Computed values

tetragonal AlCo2Hf [P4/mmm, #123] by PBEsol → electronic DOS in a window of about ±0.4 eV centered on the Fermi energy 0.675 states/eV per atom, spin polarization near the Fermi level 4.28 %, largest atomic spin magnetic moment 0.187 μB